Computed values

With transition-state theory on rev-vdW-DF2//r2SCAN+rVV10, we obtain for Mo(C6H6)2 adsorbed on a full inhibitor layer of (dimethylamino)trimethylsilane (bound by SiMe3(NMe2) → SiC5H14N* + ½ H2; 2.0 per nm²), less one molecule per cell, on bare Mo(110) surface (1.54 nm² cell) (remark: not checked against measurements; a structure isn't fully relaxed; with estimated vibrations) an Arrhenius activation energy for molecular desorption (250 °C) of 2.97 eV, a log10 of the molecular desorption rate constant in s⁻¹ at 150 °C of -17.6, a log10 of the molecular desorption rate constant in s⁻¹ at 250 °C of -10.8 and a log10 of the molecular desorption rate constant in s⁻¹ at 350 °C of -6.3.

With transition-state theory on ωB97M-V//r2SCAN+rVV10, we obtain for tricarbonyl(trimethylenemethane)ruthenium adsorbed on a full inhibitor layer of pyridine (bound by pyridine + H* → C5H6N*; 1.4 per nm²), less one molecule per cell, on amorphous TiO2 with 4.1×10¹⁴ OH/cm² (1.46 nm² cell) (remark: not checked against measurements; one patch of a glass that a learned potential made; with estimated vibrations) an Arrhenius activation energy for molecular desorption (250 °C) of 0.58 eV, a log10 of the molecular desorption rate constant in s⁻¹ at 150 °C of 10.6, a log10 of the molecular desorption rate constant in s⁻¹ at 250 °C of 12.0 and a log10 of the molecular desorption rate constant in s⁻¹ at 350 °C of 12.9.

Calculations on (ethylcyclopentadienyl)(pyrrolyl)ruthenium adsorbed on amorphous SiO2 with 4.1×10¹⁴ OH/cm² (1.45 nm² cell) with transition-state theory on ωB97M-V//r2SCAN+rVV10 (remark: not checked against measurements; one patch of a glass that a learned potential made; the slab has a lower form) yield an Arrhenius activation energy for molecular desorption (250 °C) of 1.40 eV, a log10 of the molecular desorption rate constant in s⁻¹ at 150 °C of 2.0, a log10 of the molecular desorption rate constant in s⁻¹ at 250 °C of 5.3, a log10 of the molecular desorption rate constant in s⁻¹ at 350 °C of 7.4 and a log10 of the molecular desorption rate constant in s⁻¹ at 450 °C of 8.9.

Calculations on tetrakis(dimethylamido)hafnium adsorbed on a full inhibitor layer of butylphosphonic acid (bound by BuPO3H2 + OH* → PC4H10O3* + H2O; 5.4 per nm²), less one molecule per cell, on amorphous Al2O3 with 7.2×10¹⁴ OH/cm² (1.11 nm² cell) with transition-state theory on HSE06-D3(BJ)//r2SCAN+rVV10 (remark: not checked against measurements; one patch of a glass that a learned potential made; the reference layer relaxed to a lower form; the slab has a lower form; with estimated vibrations) yield an Arrhenius activation energy for molecular desorption (250 °C) of 0.76 eV, a log10 of the molecular desorption rate constant in s⁻¹ at 150 °C of 10.0, a log10 of the molecular desorption rate constant in s⁻¹ at 250 °C of 11.7 and a log10 of the molecular desorption rate constant in s⁻¹ at 350 °C of 12.9.

Calculations on trimethylaluminium adsorbed on a full inhibitor layer of bis(dimethylamino)dimethylsilane (bound by SiMe2(NMe2)2 → SiC4H12N* + C2H6N*; 1.3 per nm²), less one molecule per cell, on bare W(110) surface (1.48 nm² cell) with transition-state theory on rev-vdW-DF2//r2SCAN+rVV10 (remark: not checked against measurements; with estimated vibrations) yield an Arrhenius activation energy for molecular desorption (250 °C) of 1.90 eV, a log10 of the molecular desorption rate constant in s⁻¹ at 150 °C of -3.4, a log10 of the molecular desorption rate constant in s⁻¹ at 250 °C of 1.0 and a log10 of the molecular desorption rate constant in s⁻¹ at 350 °C of 3.9.

With transition-state theory on rev-vdW-DF2//r2SCAN+rVV10, we obtain for tetrakis(dimethylamido)hafnium adsorbed on a full inhibitor layer of butylamine (bound by BuNH2 → C4H10N* + ½ H2; 2.5 per nm²) on bare Ru(0001) surface (1.57 nm² cell) (remark: not checked against measurements; with estimated vibrations) an Arrhenius activation energy for molecular desorption (250 °C) of 0.72 eV, a log10 of the molecular desorption rate constant in s⁻¹ at 150 °C of 10.5 and a log10 of the molecular desorption rate constant in s⁻¹ at 250 °C of 12.2.

Calculations on bis(ethylcyclopentadienyl)ruthenium adsorbed on a full inhibitor layer of benzotriazole (bound by benzotriazole + NH2* → C6H4N3* + NH3; 3.4 per nm²) on amorphous Si3N4 with 4.3 NH2 and 4.3 NH per nm² (1.16 nm² cell) with transition-state theory on optB88-vdW//r2SCAN+rVV10 (remark: not checked against measurements; one patch of a glass that a learned potential made; the slab has a lower form; with estimated vibrations) yield an Arrhenius activation energy for molecular desorption (250 °C) of 0.82 eV, a log10 of the molecular desorption rate constant in s⁻¹ at 150 °C of 8.4, a log10 of the molecular desorption rate constant in s⁻¹ at 250 °C of 10.3 and a log10 of the molecular desorption rate constant in s⁻¹ at 350 °C of 11.6.

Calculations on Mo(C6H6)2 adsorbed on a full inhibitor layer of aniline (bound by aniline → C6H6N* + ½ H2; 4.5 per nm²), less one molecule per cell, on bare TiN(100) (1.78 nm² cell) with transition-state theory on rev-vdW-DF2//r2SCAN+rVV10 (remark: not checked against measurements; a structure isn't fully relaxed; with estimated vibrations) yield an Arrhenius activation energy for molecular desorption (250 °C) of 0.50 eV, a log10 of the molecular desorption rate constant in s⁻¹ at 150 °C of 10.4, a log10 of the molecular desorption rate constant in s⁻¹ at 250 °C of 11.6 and a log10 of the molecular desorption rate constant in s⁻¹ at 350 °C of 12.4.

Calculations on tricarbonyl(trimethylenemethane)ruthenium adsorbed on a full inhibitor layer of (dimethylamino)trimethylsilane (bound by SiMe3(NMe2) + H* → SiC3H9* + C2H7N; 3.4 per nm²), less one molecule per cell, on amorphous InGaZnO4 with 6.9×10¹⁴ OH/cm² (1.16 nm² cell) with transition-state theory on HSE06-D3(BJ)//r2SCAN+rVV10 (remark: not checked against measurements; one patch of a glass that a learned potential made; the slab has a lower form; with estimated vibrations) yield an Arrhenius activation energy for molecular desorption (250 °C) of 0.49 eV, a log10 of the molecular desorption rate constant in s⁻¹ at 150 °C of 11.6 and a log10 of the molecular desorption rate constant in s⁻¹ at 250 °C of 12.8.

With transition-state theory on optB88-vdW//r2SCAN+rVV10, we obtain for MoO2Cl2 adsorbed on a full inhibitor layer of bis(dimethylamino)dimethylsilane (bound by SiMe2(NMe2)2 + 2 H* → SiC4H13N* + C2H7N; 2.0 per nm²) on a-WO3 surface (4.1 OH nm⁻²) representing the native oxide of tungsten (1.46 nm² cell) (remark: not checked against measurements; one patch of a glass that a learned potential made; other bonds change too; with estimated vibrations) an Arrhenius activation energy for molecular desorption (400 °C) of 0.89 eV, a log10 of the molecular desorption rate constant in s⁻¹ at 250 °C of 9.1, a log10 of the molecular desorption rate constant in s⁻¹ at 400 °C of 11.0 and a log10 of the molecular desorption rate constant in s⁻¹ at 550 °C of 12.2.

Calculations on bis(cyclopentadienyl)ruthenium adsorbed on a full inhibitor layer of acetic acid (bound by AcOH → C2H3O2* + ½ H2; 6.7 per nm²), less one molecule per cell, on bare Cu(111) surface (1.48 nm² cell) with transition-state theory on rev-vdW-DF2//r2SCAN+rVV10 (remark: not checked against measurements; with estimated vibrations) yield an Arrhenius activation energy for molecular desorption (250 °C) of 0.39 eV, a log10 of the molecular desorption rate constant in s⁻¹ at 150 °C of 11.7 and a log10 of the molecular desorption rate constant in s⁻¹ at 250 °C of 12.6.

With transition-state theory on rev-vdW-DF2//r2SCAN+rVV10, we obtain for tetrakis(dimethylamido)hafnium adsorbed on a full inhibitor layer of aniline (bound by aniline + OH* → C6H6N* + H2O; 4.2 per nm²), less one molecule per cell, on amorphous HfO2 with 6.7×10¹⁴ OH/cm² (1.19 nm² cell) (remark: not checked against measurements; one patch of a glass that a learned potential made; with estimated vibrations) an Arrhenius activation energy for molecular desorption (250 °C) of 0.63 eV, a log10 of the molecular desorption rate constant in s⁻¹ at 150 °C of 11.6 and a log10 of the molecular desorption rate constant in s⁻¹ at 250 °C of 13.0.

With transition-state theory on optB88-vdW//r2SCAN+rVV10, we obtain for acetylacetone (enol) adsorbed on amorphous RuO2 film on Ru(0001) bearing 3.8 OH/nm² (model of the native oxide on Ru) (1.57 nm² cell) (remark: not checked against measurements; its electronic state is in doubt; one patch of a glass that a learned potential made) an Arrhenius activation energy for molecular desorption (250 °C) of 1.09 eV, a log10 of the molecular desorption rate constant in s⁻¹ at 150 °C of 5.9, a log10 of the molecular desorption rate constant in s⁻¹ at 250 °C of 8.4, a log10 of the molecular desorption rate constant in s⁻¹ at 350 °C of 10.0 and a log10 of the molecular desorption rate constant in s⁻¹ at 450 °C of 11.2.

Calculations on tetrakis(dimethylamido)hafnium adsorbed on a full inhibitor layer of (dimethylamino)trimethylsilane (bound by SiMe3(NMe2) → SiC5H14N* + ½ H2; 2.0 per nm²), less one molecule per cell, on bare Co(0001) surface (1.47 nm² cell) with transition-state theory on rev-vdW-DF2//r2SCAN+rVV10 (remark: not checked against measurements; with estimated vibrations) yield an Arrhenius activation energy for molecular desorption (250 °C) of 0.90 eV, a log10 of the molecular desorption rate constant in s⁻¹ at 150 °C of 8.3, a log10 of the molecular desorption rate constant in s⁻¹ at 250 °C of 10.4 and a log10 of the molecular desorption rate constant in s⁻¹ at 350 °C of 11.8.

Calculations on dichlorobis(cyclopentadienyl)hafnium adsorbed on Cu2O(100) slab with 5.6 bridge-bonded OH per nm² (native Cu oxide model) (1.43 nm² cell) with transition-state theory on HSE06-D3(BJ)//r2SCAN+rVV10 (remark: not checked against measurements) yield an Arrhenius activation energy for molecular desorption (250 °C) of 1.34 eV, a log10 of the molecular desorption rate constant in s⁻¹ at 150 °C of 2.5, a log10 of the molecular desorption rate constant in s⁻¹ at 250 °C of 5.6, a log10 of the molecular desorption rate constant in s⁻¹ at 350 °C of 7.6 and a log10 of the molecular desorption rate constant in s⁻¹ at 450 °C of 9.1.

Calculations on dimethylbis(methylcyclopentadienyl)hafnium adsorbed on amorphous Ta2O5 with 4.7×10¹⁴ OH/cm² (1.27 nm² cell) with transition-state theory on ωB97M-V//r2SCAN+rVV10 (remark: not checked against measurements; one patch of a glass that a learned potential made; the slab has a lower form) yield an Arrhenius activation energy for molecular desorption (250 °C) of 1.41 eV, a log10 of the molecular desorption rate constant in s⁻¹ at 150 °C of 1.5, a log10 of the molecular desorption rate constant in s⁻¹ at 250 °C of 4.8, a log10 of the molecular desorption rate constant in s⁻¹ at 350 °C of 6.9 and a log10 of the molecular desorption rate constant in s⁻¹ at 450 °C of 8.5.